ωB97X-D3(BJ) gives the gas-phase silylation reaction VCl4 + SiH2Cl2 → V(SiHCl2)Cl3 + HCl a d(V-Cl) for the reacting bond of reactant 1 of 2.12 Å, a Mayer bond order (MBO) of the reactive V–Cl bond in the first reactant of 1.20, a first reactant's Hirshfeld charge on vanadium of 0.34 e, a reacting H-Si bond distance in reactant 2 of 1.47 Å and a Mayer bond order of the reacting H-Si bond in the second reactant of 0.94.